DFT results

C2H6Cl5TaTe in Cmc21
functional: r2SCAN+D3(BJ)-ATM+SOC
computed bandgap energy: 2.03 eV

YClAt2 in R3m
functional: M11
computed bandgap energy: 7.40 eV

Mo$_3$MnIr$_4$ in #65, with the lattice vectors of V$_3$MnIr$_4$
functional: PBEsol
computed bandgap energy: 0.00 eV

HfPd$_2$Cu in #123
functional: HSE12s
computed bandgap energy: 0.00 eV

NaCl-type InAs, under 2 GPa pressure
functional: HSE06
computed bandgap energy: 0.00 eV
lab value: InAs (phase not stated) at ambient pressure: band gap 0.36 eV (typical value)

GaAlPSb in Pmc21, on the lattice of GaAlAsSb
functional: HSE06
computed bandgap energy: 0.80 eV

Ca3HfTiO7 in I4mm
functional: GW (G0W0 from HSE06)
computed bandgap energy: 3.90 eV

Sr2Ca2As2Se in I4/mmm, at 1 GPa
functional: PBEsol0
computed bandgap energy: 1.62 eV